Simulation summary

ScY$_4$N$_5$ [I4/m], same cell size and shape as ScIn$_4$N$_5$ by r2SCAN → lowest optical phonon at the zone centre (negative if imaginary) 144.6 cm⁻¹
La$_2$B$_3$C [Imm2] by HSE06 → lowest optical phonon at the zone centre (negative if imaginary) -36.81 cm⁻¹